Calculated properties

formula, space group, theory, result
Zn3Co8Zr, No. 156, r²SCAN, mean atoms-in-molecules (AIM) charge on Zr 1.56 e; mean atoms-in-molecules (AIM) charge on Co -0.28 e; mean atoms-in-molecules (AIM) charge on Zn 0.22 e
VCrSe4, No. 10, r²SCAN+rVV10, mean atoms-in-molecules (AIM) charge on Cr 1.20 e; mean atoms-in-molecules (AIM) charge on V 1.44 e; mean atoms-in-molecules (AIM) charge on Se -0.66 e
V5NaS8, No. 8, r²SCAN, mean atoms-in-molecules (AIM) charge on Na 0.90 e; mean atoms-in-molecules (AIM) charge on V 1.50 e; mean atoms-in-molecules (AIM) charge on S -1.05 e
Pd2RhNb, No. 139, r²SCAN, mean atoms-in-molecules (AIM) charge on Nb 1.48 e; mean atoms-in-molecules (AIM) charge on Rh -0.53 e; mean atoms-in-molecules (AIM) charge on Pd -0.48 e
SnFeY4, No. 2, r²SCAN, mean atoms-in-molecules (AIM) charge on Y 1.16 e; mean atoms-in-molecules (AIM) charge on Fe -2.28 e; mean atoms-in-molecules (AIM) charge on Sn -2.34 e
Zr4Ni3Al16, P4/mmm, r²SCAN, mean atoms-in-molecules (AIM) charge on Zr 1.01 e; mean atoms-in-molecules (AIM) charge on Ni -3.32 e; mean atoms-in-molecules (AIM) charge on Al 0.37 e
InAu7Ca2, No. 115, r²SCAN, mean atoms-in-molecules (AIM) charge on Ca 1.49 e; mean atoms-in-molecules (AIM) charge on Au -0.54 e; mean atoms-in-molecules (AIM) charge on In 0.76 e
Co12Fe5La2, No. 166, r²SCAN, mean atoms-in-molecules (AIM) charge on La 1.42 e; mean atoms-in-molecules (AIM) charge on Fe 0.10 e; mean atoms-in-molecules (AIM) charge on Co -0.28 e
CuScY2, No. 62, r²SCAN, mean atoms-in-molecules (AIM) charge on Cu -2.72 e
UMnKS3, No. 63, r²SCAN, mean atoms-in-molecules (AIM) charge on K 0.84 e; mean atoms-in-molecules (AIM) charge on Mn 1.02 e; mean atoms-in-molecules (AIM) charge on U 1.95 e; mean atoms-in-molecules (AIM) charge on S -1.27 e
Ti5AuN4, No. 166, r²SCAN, mean atoms-in-molecules (AIM) charge on Au -1.18 e; mean atoms-in-molecules (AIM) charge on Ti 1.72 e; mean atoms-in-molecules (AIM) charge on N -1.85 e
AlGaCuHf, No. 47, r²SCAN, mean atoms-in-molecules (AIM) charge on Hf 1.23 e; mean atoms-in-molecules (AIM) charge on Cu -0.76 e; mean atoms-in-molecules (AIM) charge on Ga -0.84 e; mean atoms-in-molecules (AIM) charge on Al 0.37 e
RhNbSb, No. 216, r²SCAN, mean atoms-in-molecules (AIM) charge on Nb 1.24 e; mean atoms-in-molecules (AIM) charge on Rh -1.10 e; mean atoms-in-molecules (AIM) charge on Sb -0.14 e
IrCs2Br2F4, No. 139, r²SCAN+rVV10, mean atoms-in-molecules (AIM) charge on Cs 0.90 e; mean atoms-in-molecules (AIM) charge on Ir 1.73 e; mean atoms-in-molecules (AIM) charge on Br -0.44 e; mean atoms-in-molecules (AIM) charge on F -0.66 e
Zr3PdPtAuZn3, P-6, r²SCAN, mean atoms-in-molecules (AIM) charge on Zr 1.70 e; mean atoms-in-molecules (AIM) charge on Pd -1.60 e; mean atoms-in-molecules (AIM) charge on Pt -1.98 e; mean atoms-in-molecules (AIM) charge on Au -1.35 e; mean atoms-in-molecules (AIM) charge on Zn -0.06 e
PdRhZr, No. 8, r²SCAN, mean atoms-in-molecules (AIM) charge on Zr 1.71 e; mean atoms-in-molecules (AIM) charge on Rh -0.95 e; mean atoms-in-molecules (AIM) charge on Pd -0.76 e
SnZnTi6, No. 187, r²SCAN, mean atoms-in-molecules (AIM) charge on Ti 0.53 e; mean atoms-in-molecules (AIM) charge on Zn -1.23 e; mean atoms-in-molecules (AIM) charge on Sn -1.94 e
CaMg5Au2, Immm, r²SCAN, mean atoms-in-molecules (AIM) charge on Ca 1.42 e; mean atoms-in-molecules (AIM) charge on Mg 1.15 e; mean atoms-in-molecules (AIM) charge on Au -3.58 e
PuCrSr2O6, No. 2, r²SCAN+U, mean atoms-in-molecules (AIM) charge on Sr 1.62 e; mean atoms-in-molecules (AIM) charge on Cr 1.90 e; mean atoms-in-molecules (AIM) charge on Pu 2.50 e; mean atoms-in-molecules (AIM) charge on O -1.27 e
K2AgTaS4, Fddd, r²SCAN+rVV10, mean atoms-in-molecules (AIM) charge on K 0.84 e; mean atoms-in-molecules (AIM) charge on Ag 0.31 e; mean atoms-in-molecules (AIM) charge on Ta 1.99 e; mean atoms-in-molecules (AIM) charge on S -1.00 e
Sr4P2O, No. 64, r²SCAN+rVV10, mean atoms-in-molecules (AIM) charge on Sr 1.43 e; mean atoms-in-molecules (AIM) charge on P -2.09 e; mean atoms-in-molecules (AIM) charge on O -1.53 e
Sc8C2O, C2/m, r²SCAN, mean atoms-in-molecules (AIM) charge on C -2.50 e; mean atoms-in-molecules (AIM) charge on O -1.58 e
MoGaSr4O8, No. 65, r²SCAN+U, mean atoms-in-molecules (AIM) charge on Sr 1.59 e; mean atoms-in-molecules (AIM) charge on Ga 2.00 e; mean atoms-in-molecules (AIM) charge on Mo 2.61 e; mean atoms-in-molecules (AIM) charge on O -1.37 e
PdCdNa2F6, No. 14, r²SCAN, mean atoms-in-molecules (AIM) charge on Na 0.91 e; mean atoms-in-molecules (AIM) charge on Cd 1.49 e; mean atoms-in-molecules (AIM) charge on Pd 1.12 e; mean atoms-in-molecules (AIM) charge on F -0.74 e